DFT results

Within rVV10, YTeH [C2/m] is found to have a lowest optical phonon at the zone centre (negative if imaginary) of 33.30 cm⁻¹.